Calculated properties

NaLa2(CO3)3F (P-6m2) was studied in r²SCAN, where its principal component of the electric field gradient at the sodium site equals -0.85 ×10²¹ V/m², its EFG asymmetry (Na) equals 0.00, its Na quadrupolar coupling magnitude equals 2.14 MHz, its highest-frequency Na NQR line equals 1.07 MHz, its principal component of the electric field gradient at the lanthanum site equals -5.26 ×10²¹ V/m² and its EFG asymmetry (La) equals 0.00. MnO₆OsSb₂ (P2₁/c, no. 14) was studied in r2SCAN+U, where its principal component of the electric field gradient at the manganese site equals 4.62 ×10²¹ V/m², its EFG asymmetry (Mn) equals 0.92, its Mn quadrupolar coupling magnitude equals 36.8 MHz, its highest-frequency Mn NQR line equals 9.87 MHz, its principal component of the electric field gradient at the antimony site equals -26.5 ×10²¹ V/m² and its EFG asymmetry (Sb) equals 0.50.